DFT results

r2SCAN+D3(BJ) run on InGaSeTe (#187) finished: formation energy from the elements = -0.5 eV atom⁻¹